{"formula": "InGaZnO4 (amorphous, low density, 5.53 g/cm³)", "case": "Ga atom (bonded to 4 O at 1.80 to 1.87 Å), quenched structure 3, no defects", "xc": "HSE06 on r2SCAN geometries", "remark": "such values missed their lab check; a learned potential made the glass", "C_Q(⁷¹Ga) [MHz]": 14.4}